ordered Hf0.5Ti0.5NbSi4 (space group Amm2, no. 38) | PBEsol+SOC | calculated band gap 0.00 eV
rock-salt CdS (space group Fm-3m) | WC (remark: doubtful: the gap is so narrow that the bands may be crossed or inverted) | calculated band gap 0.10 eV; vs expt.: CdS (P63mc): band gap 2.42 eV (bulk)
germanium selenide (GeSe), isolated sheet, uniaxially strained in-plane by +1.6%, normal to a shortest lattice vector | HSE06@PBE | calculated band gap 2.89 eV
ordered Ba0.5Sr0.5TiO3 (space group Amm2, no. 38) | HSE | calculated band gap 3.51 eV; vs expt.: Ba0.5Sr0.5TiO3 (alloy, Pm-3m): optical gap 3.05 eV (film, spin-coated at 5500 rpm on Si, annealed at 850 C, Tauc plot from reflectance)